Computed values

At the r2SCAN meta-GGA level, LiDyO2 (P21/c) shows a hole mass along an axis tilted 5° from [101] of 1.1 m₀, a b-axis hole mass mh,b of 1.2 m₀ and a hole mass along an axis tilted 4° from [10−1] of 18 m₀.
According to r2SCAN+U, monoclinic BiMnFeAmO6 (P21) has a hole effective mass at 2° from the a axis of 16 m₀.
At the r2SCAN+rVV10 level, InPaSe3 (Cmcm) shows an effective hole mass parallel to a of 1.2 m₀, a hole effective mass along [001] of 1.4 m₀ and a b-axis hole mass mh,b of 1.8 m₀.
According to r2SCAN+rVV10, monoclinic Ba12FeSi3S20 (Pm) has a hole effective mass at 11° from the a axis of 3.1 m₀ and a hole effective mass mh* at 11° from the (001) normal of 13 m₀.
At the r2SCAN+rVV10 level, monoclinic Cu(NH3)2Br (C2/c) shows a hole effective mass along [001] of 0.46 m₀ and a mh* normal to the bc plane of 2.5 m₀.
At the r2SCAN+U level, MnTaVO6 (P-31c) shows an in-plane (ab) hole effective mass of 2.6 m₀ and a hole effective mass along [001] of 6.3 m₀.
According to r2SCAN+U, monoclinic strontium chromite (P21/m) has a b-axis hole mass mh,b of 2.5 m₀ and a hole effective mass along [101] of 2.5 m₀.
According to r2SCAN+rVV10, orthorhombic BaAl2Se2S2 (Cccm) has a hole effective mass along [001] of 0.41 m₀, an effective hole mass parallel to a of 1.5 m₀ and a b-axis hole mass mh,b of 8.8 m₀.
According to r2SCAN meta-GGA, triclinic Tl(SO4)(OH) (P1) has a hole mass along an axis tilted 12° from [1−10] of 2.3 m₀, a hole effective mass mh* at 12° from the (001) normal of 6.7 m₀ and a hole mass along an axis tilted 6° from [110] of 11 m₀.
At the r2SCAN+rVV10 level, orthorhombic Rb2HfS3 (Cmcm) shows a hole effective mass along [001] of 0.33 m₀, a b-axis hole mass mh,b of 1.4 m₀ and an effective hole mass parallel to a of 25 m₀.
At the r2SCAN+rVV10 level, rhombohedral CsLi2ErI6 (R-3) shows an in-plane (ab) hole effective mass of 1.2 m₀.
At the r2SCAN meta-GGA level, monoclinic Li3Eu2NbN4 (C2/c) shows a hole effective mass mh* at 8° from the (001) normal of 22 m₀, a b-axis hole mass mh,b of 22 m₀ and a hole effective mass at 8° from the a axis of 42 m₀.